strontium ruthenium oxide SrRuO3 [P6_3mc, #186], at p = 15 GPa
functional: HSE
electronic DOS in a window of about ±0.2 eV centered on the Fermi energy: 0.475 states/eV per atom

B2 LiAg, with the lattice vectors of AgZn
functional: GGA-PBEsol
remark: without LO-TO splitting
highest phonon wavenumber at q = 0 (without LO–TO splitting): 336 cm-1

C18H10Br2N2 [P2_1/c, #14]
functional: rVV10
volume: 10.5 Å³ per atom

Fe-Pt-Pd-Ni compound Fe7Pt3PdNi3 [P4mm, #99], with the lattice vectors of Fe7Co3PdNi3
functional: PET-OMat-S (machine-learned potential)
elastic modulus C44: 193.1 GPa
ν (Hill average): 0.334
v_L (polycrystal): 5.924 km/s
speed of sound (shear waves, polycrystal): 2.958 km/s
Debye temperature derived from elastic moduli: 434.7 K

tantalum molybdenum nitride TaMoN [P4/nmm, #129]
functional: PET-OMat-S (machine-learned potential)
formation energy: -0.78 eV atom⁻¹

Co-Pt-Pd-Cu compound CoPtPdCu [P4mm, #99], 120° spiral magnetic order
functional: rev-vdW-DF2
magnetic moment: 0.00 μB/atom

Nb5W2 [R-3m]
functional: HSE
electronic DOS in a window of about ±0.2 eV centered on the Fermi energy: 0.819 states/eV per atom

nickel lead hydride NiPbH6 [R-3m, #166]
functional: GGA-PBEsol
remark: doubtful
reciprocal of the direction-averaged inverse hole effective mass: 0.306 mₑ

SnCu2SiCl12 [P-1, #2]
functional: HSE
theoretical energy band gap: 2.08 eV

hcp Ta
functional: DFT-LDA
electronic DOS in a window of about ±0.2 eV centered on the Fermi energy: 1.251 states/eV per atom

Ge6SSe4Te [Cm, #8], at p = 1.5 GPa
functional: HSE
length of lattice vector a: 21.59 angstrom
b-axis lattice constant: 3.923 angstrom
unit cell dimension c: 6.771 angstrom
volumetric mass density: 5.547 g/cc
average nearest-neighbour interatomic distance: 2.602 angstrom
shortest S–X distance (X in the first shell): 2.502 angstrom

In2B2N3As [R3m, #160]
functional: TASK
theoretical energy band gap: 0.00 eV

Zr-Ti-Cu compound Zr2TiCu3 [P4/mmm, #123]
functional: r²SCAN
volume: 16.3 Å³ per atom

Co-Ag-Cu compound Co2Ag2Cu [R3m, #160]
functional: PBEsol+DMFT
largest long-lived d-shell local moment in the paramagnetic state: 1.409 μB
instantaneous d-shell moment (maximum over sites): 1.786 μB
mass enhancement m*/m: 4.517

iron gallium germanide Fe3GaGe2 [P6/mmm, #191]
functional: PET-OMat-S (machine-learned potential)
remark: without LO-TO splitting
highest phonon wavenumber at q = 0 (without LO–TO splitting): 305 cm-1

YIn3AlN5 [R3m]
functional: r²SCAN+D3(BJ)-ATM
remark: doubtful
static dielectric constant: 12.5

Al6Te2Se3S [P3m1, #156], -2% equibiaxial strain in (0001)
functional: PET-OMAD-S+D3(BJ) (machine-learned potential)
volume: 23.8 Å³ per atom

Zr-Hg compound Zr4Hg [C2/m, #12]
functional: r²SCAN
electronic DOS in a window of about ±0.2 eV centered on the Fermi energy: 0.968 states/eV per atom

magnesium cadmium telluride MgCd6Te7 [R3m, #160]
functional: r²SCAN
theoretical energy band gap: 1.30 eV

C10H6N2O4 [P-1], at 4.5 GPa
functional: r²SCAN+D3(BJ)
remark: without LO-TO splitting
highest phonon wavenumber at q = 0 (without LO–TO splitting): 3316 cm-1

mercury bismuth antimonide HgBiSb [C2/m, #12]
functional: optB88-vdW
electronic DOS in a window of about ±0.2 eV centered on the Fermi energy: 0.342 states/eV per atom

sodium chromium selenide NaCrSe2 [P-3m1, #164]
functional: HSE
theoretical energy band gap: 1.52 eV

La2Ru2CPb2 [C2/m, #12], at p = 0.5 GPa
functional: TASK
electronic DOS in a window of about ±0.2 eV centered on the Fermi energy: 0.435 states/eV per atom

Al3B4N6As [R3m, #160], -0.8% equibiaxial strain in (0001)
functional: GGA-PBEsol
electronic DOS in a window of about ±0.4 eV centered on the Fermi energy: 0.064 states/eV per atom
total energy per atom referenced to zero strain: 1.954 meV per atom
mean in-plane stress σ_∥ (positive = tensile): -3.775 GPa